Relaxed structures from a DFT study of interstitial N at the C core of the basal 90° Shockley partial in SiC (P63mc)

They can include metastable forms and reference structures, such as a clean host or a free molecule. Learned potentials proposed many of the starting structures, and made any amorphous part.

The defect in the dipole's cell (C448NSi448, net moment 1 μB), relaxed in r2SCAN:
897
Lattice="19.5527 -20.1928 -1.5565 17.7566 20.1928 1.5522 0 0 12.3107" pbc="T T T"
Si 8.982 -2.406 -0.121
C 17.574 -17.965 -0.018
Si 19.364 -17.34 -0.016
C 19.452 -15.448 -0.016
Si 15.938 -14.796 -0.013
Si 21.24 -14.821 -0.018
C 15.97 -12.906 -0.012
C 21.282 -12.919 -0.018
Si 14.206 -12.277 -0.01
Si 19.511 -12.287 -0.014
Si 24.852 -12.307 -0.025
C 14.206 -10.404 -0.009
C 19.521 -10.396 -0.012
C 24.866 -10.397 -0.017
Si 12.431 -9.795 -0.007
Si 17.743 -9.766 -0.01
Si 23.084 -9.755 -0.014
Si 28.433 -9.76 -0.018
C 12.416 -7.923 -0.007
C 17.722 -7.874 -0.008
C 23.077 -7.844 -0.01
C 28.442 -7.831 -0.01
Si 8.887 -7.362 -0.02
Si 14.174 -7.286 -0.005
Si 19.491 -7.241 -0.008
Si 24.859 -7.198 -0.009
Si 30.235 -7.206 -0.018
C 8.897 -5.517 -0.036
C 14.136 -5.409 0.001
C 19.439 -5.351 -0.006
C 24.83 -5.286 -0.004
C 30.26 -5.289 -0.022
Si 10.652 -4.9 -0.002
Si 5.409 -4.813 -0.014
Si 15.88 -4.75 -0.001
Si 21.203 -4.706 -0.008
Si 32.08 -4.69 -0.013
Si 26.619 -4.618 0.03
C 10.664 -3.071 0.015
C 5.49 -2.926 -0.015
C 15.782 -2.859 0.006
C 21.089 -2.811 -0.011
C 32.16 -2.784 -0.018
Si 13.999 -2.256 0.012
Si 3.787 -2.239 0.01
Si 19.269 -2.198 -0.005
Si 24.643 -2.116 0.012
Si 30.373 -2.108 -0.03
C 13.79 -0.369 0.03
C 19.058 -0.313 -0.004
C 36.004 -0.304 -0.01
C 26.564 -2.684 0.091
C 4.037 -0.345 0.064
Si 5.905 0.247 0.114
Si 11.995 0.222 0.079
Si 27.168 0.537 0.371
Si 9.433 0.202 1.253
C 8.069 -3.039 1.403
Si 25.078 0.535 1.405
C 8.973 2.098 1.416
C 20.222 -17.979 1.525
Si 22.03 -17.357 1.524
C 22.115 -15.462 1.521
C 16.805 -15.433 1.525
Si 18.582 -14.808 1.523
Si 23.915 -14.844 1.512
C 13.326 -12.884 1.53
C 18.623 -12.912 1.525
C 23.952 -12.934 1.516
Si 16.857 -12.282 1.526
Si 22.177 -12.293 1.521
C 11.55 -10.413 1.533
C 16.861 -10.399 1.528
C 22.191 -10.393 1.525
C 27.54 -10.407 1.52
Si 9.774 -9.81 1.533
Si 15.086 -9.779 1.53
Si 20.409 -9.761 1.527
Si 25.76 -9.753 1.523
C 9.768 -7.947 1.526
C 15.066 -7.896 1.532
C 20.392 -7.862 1.53
C 25.762 -7.831 1.528
Si 11.534 -7.33 1.538
Si 16.827 -7.258 1.532
Si 22.168 -7.225 1.529
Si 27.549 -7.188 1.533
C 6.256 -5.458 1.524
C 11.516 -5.471 1.545
C 16.778 -5.373 1.536
C 22.12 -5.331 1.532
C 27.557 -5.268 1.546
Si 8.03 -4.886 1.481
Si 13.248 -4.791 1.539
Si 18.531 -4.727 1.534
Si 23.893 -4.676 1.533
Si 29.384 -4.656 1.532
C 2.885 -2.872 1.54
C 18.42 -2.834 1.536
C 23.777 -2.781 1.536
C 29.453 -2.759 1.532
Si 6.37 -2.361 1.531
Si 11.409 -2.314 1.544
Si 16.62 -2.218 1.543
Si 21.94 -2.175 1.533
Si 33.113 -2.174 1.525
C 1.333 -0.317 1.545
C 21.694 -0.293 1.53
C 33.353 -0.281 1.497
Si 19.895 0.328 1.539
Si 35.152 0.336 1.518
Si 29.923 0.394 1.524
C 3.345 2.196 1.542
C 14.387 2.178 1.548
C 19.726 2.22 1.542
Si 5.174 2.801 1.534
Si 10.758 2.759 1.514
Si 16.157 2.822 1.544
Si 21.469 2.865 1.54
Si 31.855 2.893 1.543
C 5.245 4.701 1.528
C 10.69 4.661 1.528
C 16.07 4.713 1.542
C 21.397 4.75 1.546
C 31.92 4.779 1.543
Si 7.053 5.311 1.501
Si 12.472 5.316 1.538
Si 17.84 5.356 1.543
Si 28.425 5.457 1.549
C 7.076 7.232 1.521
C 12.445 7.227 1.539
C 17.799 7.251 1.544
C 23.119 7.283 1.55
C 28.426 7.321 1.546
Si 10.655 7.854 1.535
Si 16.014 7.87 1.542
Si 21.342 7.887 1.546
C 10.658 9.772 1.54
C 16.008 9.765 1.543
C 21.329 9.765 1.545
C 26.645 9.776 1.545
Si 14.23 10.402 1.543
Si 19.559 10.396 1.545
Si 24.868 10.382 1.545
C 24.867 12.249 1.542
C 14.252 12.308 1.546
C 19.572 12.287 1.546
Si 16.04 12.929 1.546
Si 21.348 12.899 1.545
C 16.095 14.823 1.548
C 21.389 14.781 1.546
Si 17.89 15.449 1.549
Si 16.252 17.994 1.55
C 13.179 -2.9 1.552
Si 27.66 -2.093 1.607
C 11.185 -0.423 1.616
C 16.404 -0.332 1.556
Si 3.138 0.304 1.558
Si 14.588 0.285 1.579
C 30.081 2.288 1.558
C 24.91 2.387 1.552
Si 26.661 2.991 1.603
C 26.664 4.847 1.575
Si 23.147 5.404 1.553
Si 26.651 7.915 1.552
C 18.001 17.345 1.553
C 6.737 -0.523 1.738
C 28.153 -0.24 1.738
C 8.258 -0.525 2.465
Si 8.807 -2.353 2.935
C 8.88 -5.479 3.043
Si 24.683 -2.12 3.045
C 24.41 -0.237 3.001
C 30.816 -0.25 3.014
Si 22.554 0.36 3.05
Si 32.559 0.36 3.05
Si 7.936 2.732 2.961
C 7.95 4.651 3.019
C 17.57 -17.965 3.062
Si 19.361 -17.341 3.063
C 19.45 -15.448 3.063
Si 15.948 -14.783 3.065
Si 21.238 -14.821 3.06
C 15.977 -12.898 3.067
C 21.281 -12.919 3.061
Si 14.208 -12.278 3.07
Si 19.51 -12.288 3.064
Si 24.853 -12.308 3.053
C 14.208 -10.406 3.07
C 19.521 -10.396 3.067
C 24.866 -10.397 3.061
Si 12.433 -9.797 3.071
Si 17.743 -9.768 3.068
Si 23.084 -9.755 3.064
Si 28.433 -9.76 3.062
C 12.422 -7.929 3.07
C 17.722 -7.875 3.071
C 23.077 -7.845 3.068
C 28.442 -7.831 3.073
Si 8.884 -7.34 3.06
Si 14.177 -7.287 3.07
Si 19.491 -7.242 3.07
Si 24.859 -7.199 3.068
Si 30.235 -7.206 3.074
C 14.14 -5.411 3.071
C 19.438 -5.353 3.073
C 24.833 -5.289 3.069
C 30.262 -5.289 3.083
Si 5.409 -4.817 3.071
Si 10.62 -4.833 3.062
Si 15.881 -4.749 3.075
Si 21.202 -4.708 3.071
Si 32.087 -4.698 3.073
Si 26.622 -4.621 3.075
C 5.492 -2.939 3.077
C 10.576 -2.94 3.068
C 15.783 -2.856 3.08
C 21.084 -2.816 3.072
C 32.18 -2.803 3.077
C 26.572 -2.688 3.078
Si 3.779 -2.248 3.078
Si 13.997 -2.249 3.09
Si 19.269 -2.2 3.076
Si 30.411 -2.112 3.069
C 13.736 -0.366 3.136
C 3.96 -0.349 3.098
C 19.051 -0.316 3.073
C 35.987 -0.302 3.068
Si 5.757 0.241 3.125
Si 0.484 0.322 3.081
Si 17.255 0.311 3.085
C 6.061 2.135 3.053
C 11.673 2.121 3.082
C 17.073 2.204 3.081
C 22.354 2.247 3.082
C 32.707 2.254 3.075
C 27.525 2.377 3.149
Si 13.46 2.785 3.088
Si 18.827 2.844 3.079
Si 24.07 2.93 3.102
Si 34.482 2.87 3.073
Si 29.275 2.998 3.093
C 13.381 4.683 3.079
C 18.742 4.731 3.081
C 24.03 4.801 3.103
C 29.299 4.85 3.084
Si 9.758 5.282 3.061
Si 15.16 5.336 3.082
Si 20.501 5.374 3.084
Si 25.782 5.445 3.109
Si 31.069 5.435 3.082
C 9.758 7.21 3.072
C 15.124 7.24 3.082
C 20.464 7.263 3.085
C 25.77 7.311 3.095
Si 7.978 7.866 3.065
Si 13.334 7.861 3.08
Si 18.684 7.878 3.083
Si 23.994 7.904 3.089
Si 29.311 7.917 3.086
C 13.333 9.767 3.082
C 18.673 9.765 3.083
C 23.984 9.77 3.085
Si 11.554 10.419 3.079
Si 16.899 10.399 3.083
Si 22.212 10.39 3.084
C 11.569 12.343 3.084
C 16.919 12.297 3.084
C 22.217 12.27 3.083
Si 18.7 12.918 3.085
Si 23.991 12.867 3.08
Si 13.366 12.951 3.083
C 18.752 14.807 3.087
C 13.41 14.851 3.084
Si 20.537 15.427 3.086
Si 15.22 15.466 3.086
C 15.324 17.365 3.086
Si 18.906 17.979 3.092
Si 11.875 0.22 3.181
Si 27.873 0.564 3.443
Si 8.328 0.229 4.245
C 8.058 -2.989 4.532
Si 29.967 0.54 4.472
C 8.784 2.097 4.488
C 20.224 -17.979 4.601
Si 22.03 -17.358 4.601
C 22.116 -15.463 4.597
C 16.803 -15.435 4.604
Si 18.582 -14.81 4.604
Si 23.917 -14.846 4.59
C 13.322 -12.89 4.608
C 18.623 -12.913 4.604
C 23.953 -12.936 4.593
Si 16.857 -12.282 4.606
Si 22.178 -12.294 4.599
C 11.549 -10.411 4.609
C 16.861 -10.399 4.608
C 22.191 -10.394 4.603
C 27.539 -10.409 4.598
Si 9.774 -9.806 4.607
Si 15.086 -9.776 4.608
Si 20.41 -9.761 4.605
Si 25.761 -9.753 4.601
C 9.766 -7.94 4.599
C 15.066 -7.893 4.61
C 20.394 -7.86 4.608
C 25.761 -7.83 4.607
Si 11.531 -7.322 4.599
Si 16.827 -7.258 4.61
Si 22.171 -7.223 4.607
Si 27.544 -7.179 4.612
C 6.26 -5.459 4.604
C 11.512 -5.457 4.594
C 16.777 -5.373 4.613
C 22.127 -5.325 4.609
C 27.534 -5.244 4.625
Si 8.023 -4.855 4.578
Si 13.256 -4.802 4.609
Si 18.53 -4.727 4.612
Si 23.905 -4.669 4.607
Si 29.338 -4.605 4.608
C 2.882 -2.868 4.616
C 13.198 -2.925 4.615
C 18.418 -2.835 4.615
C 23.811 -2.766 4.599
C 29.336 -2.631 4.605
Si 11.437 -2.369 4.622
Si 6.372 -2.294 4.612
Si 16.62 -2.219 4.62
Si 21.952 -2.173 4.604
Si 33.125 -2.175 4.607
C 1.33 -0.317 4.623
C 16.419 -0.332 4.626
C 21.695 -0.293 4.581
C 33.355 -0.283 4.605
Si 3.135 0.302 4.637
Si 14.615 0.286 4.64
Si 19.894 0.328 4.603
Si 35.152 0.337 4.613
Si 25.118 0.387 4.6
C 3.353 2.193 4.619
C 14.404 2.18 4.622
C 19.721 2.22 4.617
C 24.957 2.285 4.634
C 30.139 2.39 4.621
Si 10.685 2.687 4.59
Si 5.189 2.795 4.609
Si 16.166 2.825 4.621
Si 21.463 2.865 4.618
Si 31.889 2.936 4.617
C 10.655 4.621 4.606
C 5.25 4.697 4.604
C 16.075 4.715 4.619
C 21.394 4.751 4.622
C 31.939 4.808 4.619
Si 7.058 5.304 4.58
Si 12.454 5.297 4.614
Si 17.842 5.357 4.62
Si 23.141 5.417 4.629
Si 28.425 5.447 4.633
C 7.078 7.228 4.599
C 12.437 7.217 4.617
C 17.801 7.252 4.621
C 23.115 7.291 4.628
C 28.426 7.315 4.626
Si 10.653 7.856 4.612
Si 16.015 7.871 4.62
Si 21.34 7.891 4.624
Si 26.652 7.914 4.631
C 10.658 9.774 4.617
C 16.008 9.766 4.621
C 21.328 9.768 4.623
C 26.644 9.775 4.624
Si 14.23 10.405 4.62
Si 19.557 10.397 4.623
Si 24.869 10.385 4.623
C 14.251 12.312 4.622
C 19.571 12.286 4.624
C 24.868 12.255 4.619
Si 16.04 12.93 4.623
Si 21.347 12.898 4.623
C 16.094 14.824 4.624
C 21.388 14.778 4.624
Si 17.889 15.45 4.625
C 17.997 17.348 4.628
Si 16.247 17.994 4.626
Si 27.379 -2.065 4.673
C 6.583 -0.396 4.672
Si 26.667 2.973 4.676
C 26.662 4.833 4.651
C 11.094 -0.532 4.776
C 26.893 -0.233 4.799
C 9.582 -0.522 5.354
Si 8.992 -2.334 5.994
C 17.575 -17.966 6.138
Si 19.366 -17.342 6.141
C 19.453 -15.449 6.141
Si 15.938 -14.796 6.143
Si 21.241 -14.823 6.139
C 15.97 -12.906 6.144
C 21.283 -12.921 6.139
Si 14.206 -12.276 6.145
Si 19.512 -12.288 6.142
Si 24.853 -12.31 6.132
C 14.206 -10.403 6.146
C 19.521 -10.396 6.144
C 24.866 -10.398 6.139
Si 12.431 -9.792 6.146
Si 17.744 -9.766 6.146
Si 23.084 -9.756 6.142
Si 28.433 -9.761 6.138
C 12.416 -7.92 6.143
C 17.723 -7.874 6.148
C 23.077 -7.845 6.146
C 28.442 -7.831 6.145
Si 8.883 -7.341 6.135
Si 14.175 -7.285 6.149
Si 19.492 -7.241 6.148
Si 24.859 -7.198 6.146
Si 30.235 -7.206 6.137
C 8.889 -5.485 6.116
C 30.26 -5.289 6.134
Si 10.647 -4.878 6.146
Si 5.407 -4.811 6.137
Si 21.204 -4.706 6.148
Si 32.08 -4.69 6.143
C 10.658 -3.046 6.147
C 5.483 -2.93 6.136
C 21.089 -2.811 6.146
C 32.161 -2.784 6.138
Si 30.373 -2.108 6.126
C 24.234 -0.261 6.105
C 36.002 -0.304 6.146
C 30.639 -0.217 6.079
Si 22.49 0.351 6.13
Si 32.492 0.37 6.123
C 11.691 2.116 6.135
Si 7.94 2.741 6.072
Si 13.469 2.792 6.149
C 7.952 4.657 6.116
Si 9.76 5.286 6.141
C 9.759 7.213 6.149
Si 7.978 7.864 6.144
C 14.136 -5.408 6.153
C 19.439 -5.351 6.15
C 24.83 -5.286 6.152
Si 15.88 -4.75 6.153
Si 26.619 -4.618 6.186
C 15.782 -2.86 6.159
C 26.564 -2.684 6.247
Si 13.998 -2.259 6.162
Si 3.775 -2.239 6.156
Si 19.27 -2.198 6.152
Si 24.643 -2.116 6.168
C 13.804 -0.372 6.181
C 3.98 -0.342 6.18
C 19.06 -0.313 6.155
Si 12.018 0.215 6.206
Si 0.487 0.322 6.16
Si 5.798 0.261 6.197
Si 17.246 0.31 6.17
C 6.075 2.15 6.159
C 17.07 2.203 6.164
C 22.346 2.246 6.153
C 32.695 2.256 6.154
C 27.513 2.354 6.228
Si 18.827 2.841 6.16
Si 24.065 2.934 6.156
Si 29.267 2.946 6.176
Si 34.478 2.867 6.155
C 13.384 4.688 6.154
C 18.742 4.729 6.16
C 24.028 4.803 6.161
C 29.292 4.819 6.17
Si 15.162 5.338 6.155
Si 20.501 5.373 6.162
Si 25.782 5.443 6.183
Si 31.062 5.424 6.16
C 15.125 7.24 6.157
C 20.464 7.263 6.163
C 25.769 7.31 6.171
Si 13.336 7.862 6.154
Si 18.684 7.878 6.161
Si 23.994 7.905 6.167
Si 29.31 7.919 6.163
C 13.335 9.766 6.157
C 18.673 9.765 6.162
C 23.985 9.772 6.163
Si 11.556 10.415 6.157
Si 16.899 10.399 6.161
Si 22.212 10.392 6.162
C 11.574 12.332 6.162
C 16.918 12.297 6.162
C 22.219 12.272 6.161
Si 13.369 12.948 6.163
Si 18.699 12.918 6.162
Si 23.993 12.869 6.158
C 13.417 14.847 6.166
C 18.751 14.808 6.164
Si 20.536 15.428 6.163
Si 15.223 15.465 6.165
C 15.331 17.363 6.167
Si 18.903 17.979 6.168
Si 27.168 0.537 6.526
Si 9.44 0.285 7.085
C 8.998 2.147 7.537
Si 8.039 -4.843 7.641
C 8.096 -2.959 7.587
Si 25.078 0.535 7.56
C 20.227 -17.98 7.683
Si 22.035 -17.362 7.684
C 22.118 -15.466 7.678
C 16.805 -15.433 7.68
Si 23.918 -14.85 7.67
Si 18.582 -14.808 7.679
C 13.325 -12.883 7.685
C 18.623 -12.912 7.68
C 23.953 -12.939 7.672
Si 16.856 -12.282 7.681
Si 22.178 -12.295 7.677
C 11.549 -10.411 7.686
C 16.861 -10.399 7.683
C 22.191 -10.394 7.681
C 27.54 -10.409 7.676
Si 9.773 -9.806 7.685
Si 15.085 -9.778 7.686
Si 20.409 -9.762 7.683
Si 25.761 -9.754 7.678
C 9.766 -7.94 7.676
C 15.065 -7.895 7.687
C 20.393 -7.862 7.686
C 25.763 -7.832 7.684
Si 11.534 -7.329 7.686
Si 16.826 -7.258 7.688
Si 22.169 -7.226 7.685
Si 27.549 -7.188 7.689
C 11.516 -5.471 7.688
C 6.266 -5.439 7.679
C 16.776 -5.372 7.691
C 22.12 -5.331 7.687
C 27.557 -5.268 7.701
Si 13.246 -4.788 7.69
Si 18.529 -4.727 7.69
Si 23.893 -4.676 7.689
Si 29.384 -4.656 7.687
C 2.886 -2.869 7.696
C 13.17 -2.897 7.698
C 18.416 -2.833 7.692
C 23.777 -2.782 7.692
C 29.453 -2.759 7.688
Si 6.351 -2.354 7.679
Si 11.394 -2.315 7.685
Si 16.613 -2.218 7.7
Si 21.94 -2.175 7.689
Si 33.114 -2.174 7.681
C 11.113 -0.426 7.703
C 1.33 -0.317 7.701
C 16.394 -0.332 7.717
C 21.694 -0.293 7.687
C 33.355 -0.281 7.654
Si 3.132 0.302 7.71
Si 14.57 0.281 7.742
Si 19.896 0.328 7.697
Si 35.155 0.336 7.676
Si 29.923 0.394 7.679
C 3.346 2.193 7.697
C 14.382 2.175 7.704
C 19.726 2.221 7.698
C 30.081 2.288 7.713
C 24.91 2.387 7.708
Si 5.175 2.799 7.686
Si 10.766 2.781 7.664
Si 16.154 2.82 7.701
Si 21.469 2.865 7.696
Si 31.855 2.894 7.698
C 5.246 4.699 7.684
C 10.7 4.677 7.682
C 16.068 4.711 7.697
C 21.397 4.75 7.702
C 26.664 4.847 7.731
C 31.92 4.779 7.698
Si 7.056 5.306 7.661
Si 12.476 5.323 7.693
Si 17.838 5.355 7.698
Si 23.147 5.405 7.708
Si 28.425 5.458 7.705
C 7.078 7.229 7.68
C 12.448 7.232 7.694
C 17.799 7.251 7.699
C 23.119 7.284 7.706
C 28.425 7.322 7.701
Si 10.656 7.854 7.691
Si 16.013 7.869 7.698
Si 21.342 7.889 7.702
Si 26.651 7.917 7.707
C 10.659 9.773 7.695
C 16.007 9.764 7.699
C 21.33 9.768 7.701
C 26.644 9.778 7.7
Si 14.23 10.402 7.698
Si 19.559 10.397 7.7
Si 24.869 10.387 7.701
C 14.252 12.309 7.701
C 19.573 12.287 7.701
C 24.868 12.257 7.697
Si 16.04 12.929 7.702
Si 21.348 12.9 7.7
C 16.095 14.823 7.704
C 21.388 14.781 7.701
Si 17.89 15.449 7.704
C 18.001 17.346 7.708
Si 16.252 17.994 7.705
Si 27.66 -2.093 7.763
C 6.547 -0.474 7.755
Si 26.661 2.991 7.758
C 7.995 -0.324 7.933
C 28.154 -0.24 7.893
Si 7.949 2.7 9.117
C 17.57 -17.965 9.218
Si 19.362 -17.341 9.219
C 19.45 -15.448 9.218
Si 15.948 -14.782 9.22
Si 21.239 -14.822 9.215
C 15.977 -12.898 9.222
C 21.281 -12.92 9.216
Si 14.208 -12.278 9.225
Si 19.51 -12.288 9.219
Si 24.855 -12.312 9.209
C 14.208 -10.406 9.225
C 19.521 -10.396 9.222
C 24.868 -10.4 9.216
Si 12.433 -9.797 9.224
Si 17.742 -9.767 9.224
Si 23.085 -9.756 9.219
Si 28.433 -9.76 9.218
C 12.42 -7.93 9.222
C 17.721 -7.875 9.226
C 23.078 -7.845 9.223
C 28.442 -7.831 9.228
Si 8.886 -7.338 9.211
Si 14.175 -7.285 9.224
Si 19.49 -7.242 9.225
Si 24.859 -7.2 9.223
Si 30.235 -7.206 9.23
C 8.887 -5.475 9.197
C 14.136 -5.408 9.226
C 19.437 -5.353 9.228
C 24.833 -5.289 9.224
C 30.262 -5.289 9.238
Si 10.644 -4.857 9.222
Si 5.413 -4.812 9.229
Si 15.876 -4.747 9.23
Si 21.201 -4.708 9.226
Si 32.087 -4.698 9.229
Si 26.622 -4.621 9.23
C 10.628 -2.984 9.236
C 5.499 -2.932 9.238
C 15.77 -2.854 9.236
C 21.082 -2.816 9.227
C 32.18 -2.803 9.233
C 26.572 -2.688 9.234
Si 8.887 -2.423 9.184
Si 3.781 -2.246 9.238
Si 13.976 -2.249 9.245
Si 19.266 -2.199 9.231
Si 24.683 -2.12 9.2
Si 30.411 -2.112 9.224
N 8.642 -0.701 9.158
C 19.048 -0.315 9.229
C 35.993 -0.303 9.227
C 24.411 -0.237 9.157
C 30.816 -0.25 9.169
Si 0.493 0.321 9.244
Si 17.248 0.31 9.242
Si 22.555 0.36 9.205
Si 32.559 0.36 9.206
C 6.068 2.133 9.207
C 11.654 2.117 9.236
C 17.071 2.204 9.237
C 22.355 2.247 9.237
C 32.707 2.255 9.23
Si 13.45 2.776 9.243
Si 18.826 2.843 9.235
Si 34.482 2.87 9.229
Si 29.275 2.999 9.248
C 7.96 4.63 9.178
C 13.377 4.678 9.234
C 18.741 4.73 9.237
C 29.299 4.851 9.239
Si 9.762 5.278 9.217
Si 15.157 5.333 9.237
Si 20.501 5.374 9.239
Si 31.069 5.436 9.237
C 9.759 7.208 9.228
C 15.123 7.238 9.237
C 20.464 7.263 9.24
C 25.77 7.312 9.25
Si 7.979 7.863 9.222
Si 13.335 7.862 9.236
Si 18.684 7.878 9.238
Si 23.994 7.906 9.244
Si 29.31 7.918 9.24
C 13.333 9.768 9.238
C 18.673 9.766 9.239
C 23.985 9.773 9.239
Si 11.554 10.419 9.235
Si 16.899 10.399 9.238
Si 22.214 10.394 9.239
C 11.569 12.343 9.239
C 16.919 12.297 9.24
C 22.222 12.277 9.239
Si 18.7 12.919 9.24
Si 23.996 12.879 9.235
Si 13.367 12.951 9.239
C 18.753 14.808 9.243
C 13.411 14.851 9.24
Si 20.539 15.429 9.242
Si 15.221 15.466 9.242
C 15.325 17.365 9.242
Si 18.906 17.979 9.248
C 13.675 -0.369 9.289
C 3.957 -0.35 9.257
Si 11.766 0.211 9.324
Si 5.744 0.25 9.282
C 27.525 2.377 9.304
Si 24.07 2.93 9.258
C 24.03 4.802 9.258
Si 25.782 5.445 9.264
Si 27.874 0.564 9.598
Si 8.368 0.175 10.618
Si 29.967 0.54 10.627
Si 23.917 -14.848 10.744
C 23.952 -12.937 10.747
Si 8.026 -4.886 10.746
C 8.067 -3.037 10.72
C 21.695 -0.293 10.735
C 8.794 2.049 10.661
Si 7.065 5.29 10.737
C 20.225 -17.978 10.756
Si 22.032 -17.357 10.757
C 22.116 -15.463 10.752
C 16.802 -15.435 10.759
Si 18.581 -14.809 10.758
C 13.323 -12.891 10.764
C 18.622 -12.913 10.759
Si 16.856 -12.282 10.761
Si 22.177 -12.294 10.753
C 11.551 -10.412 10.764
C 16.86 -10.398 10.763
C 22.191 -10.394 10.758
C 27.539 -10.41 10.752
Si 9.774 -9.81 10.76
Si 15.085 -9.776 10.764
Si 20.41 -9.761 10.76
Si 25.761 -9.753 10.756
C 9.768 -7.947 10.75
C 15.064 -7.892 10.765
C 20.394 -7.86 10.763
C 25.761 -7.83 10.762
Si 11.534 -7.333 10.757
Si 16.825 -7.257 10.765
Si 22.171 -7.223 10.762
Si 27.545 -7.179 10.767
C 6.258 -5.466 10.762
C 11.519 -5.474 10.757
C 16.774 -5.372 10.768
C 22.127 -5.325 10.764
C 27.535 -5.244 10.78
Si 13.255 -4.803 10.77
Si 18.528 -4.727 10.767
Si 23.904 -4.669 10.762
Si 29.338 -4.605 10.764
C 2.887 -2.865 10.777
C 13.194 -2.921 10.783
C 18.413 -2.834 10.769
C 23.811 -2.766 10.754
C 29.336 -2.631 10.76
Si 11.428 -2.377 10.807
Si 6.389 -2.297 10.773
Si 16.613 -2.218 10.774
Si 21.952 -2.173 10.758
Si 33.125 -2.175 10.763
Si 27.38 -2.065 10.829
C 6.578 -0.39 10.838
C 1.349 -0.317 10.791
C 16.401 -0.332 10.777
C 33.356 -0.283 10.76
Si 3.166 0.298 10.814
Si 14.584 0.283 10.79
Si 19.894 0.328 10.757
Si 35.153 0.337 10.769
Si 25.119 0.387 10.756
C 3.364 2.189 10.781
C 14.397 2.177 10.776
C 19.721 2.22 10.772
C 24.957 2.285 10.789
C 30.139 2.39 10.776
Si 10.684 2.676 10.754
Si 5.202 2.783 10.772
Si 16.161 2.822 10.775
Si 21.463 2.865 10.773
Si 31.889 2.936 10.772
Si 26.668 2.973 10.832
C 10.654 4.614 10.764
C 5.255 4.688 10.763
C 16.072 4.712 10.775
C 21.394 4.751 10.777
C 26.662 4.834 10.806
C 31.939 4.808 10.774
Si 12.453 5.293 10.77
Si 17.841 5.356 10.776
Si 23.141 5.417 10.784
Si 28.425 5.447 10.788
C 7.081 7.219 10.755
C 12.436 7.214 10.772
C 17.8 7.251 10.777
C 23.115 7.292 10.782
C 28.426 7.315 10.781
Si 10.653 7.854 10.768
Si 16.015 7.87 10.775
Si 21.34 7.892 10.779
Si 26.651 7.915 10.785
C 10.658 9.772 10.772
C 16.008 9.765 10.776
C 21.329 9.769 10.777
C 26.644 9.775 10.777
Si 14.23 10.405 10.776
Si 19.558 10.398 10.778
Si 24.87 10.387 10.777
C 14.251 12.312 10.778
C 19.573 12.288 10.778
C 24.87 12.258 10.773
Si 16.041 12.93 10.778
Si 21.348 12.901 10.778
C 16.095 14.825 10.78
C 21.392 14.783 10.78
Si 17.89 15.451 10.782
C 18 17.349 10.786
Si 16.249 17.994 10.783
C 11.014 -0.549 11.018
C 26.893 -0.233 10.955
C 9.488 -0.575 11.805
C 30.638 -0.217 12.233
Si 7.95 2.719 12.247
C 24.234 -0.261 12.259
Si 0.49 0.323 12.316
Si 17.244 0.31 12.318
Si 22.49 0.351 12.285
Si 32.491 0.371 12.277
C 6.092 2.142 12.332
C 11.691 2.116 12.297
C 17.069 2.203 12.316
C 22.346 2.246 12.308
C 32.695 2.256 12.309
Si 13.467 2.792 12.307
Si 18.826 2.841 12.314
Si 24.065 2.934 12.311
Si 29.266 2.946 12.331
Si 34.477 2.868 12.31
C 7.958 4.641 12.276
C 13.383 4.686 12.31
C 18.742 4.729 12.315
C 24.028 4.803 12.316
C 29.292 4.819 12.325
Si 9.76 5.281 12.297
Si 15.161 5.337 12.311
Si 20.501 5.373 12.317
Si 25.782 5.443 12.338
Si 31.062 5.424 12.315
C 9.759 7.209 12.305
C 15.124 7.239 12.313
C 20.464 7.262 12.318
C 25.77 7.31 12.326
Si 7.978 7.863 12.298
Si 13.335 7.859 12.31
Si 18.684 7.878 12.316
Si 23.994 7.904 12.321
Si 29.311 7.919 12.318
C 13.334 9.765 12.312
C 18.673 9.766 12.316
C 23.984 9.771 12.316
Si 11.556 10.414 12.312
Si 16.899 10.399 12.316
Si 22.212 10.39 12.317
C 11.575 12.332 12.317
C 16.919 12.298 12.317
C 22.217 12.27 12.316
Si 13.369 12.948 12.318
Si 18.7 12.919 12.318
Si 23.991 12.863 12.315
C 13.417 14.847 12.322
C 18.753 14.809 12.32
Si 20.539 15.43 12.321
Si 15.224 15.465 12.32
C 15.332 17.363 12.323
Si 18.909 17.98 12.328
C 27.513 2.354 12.383
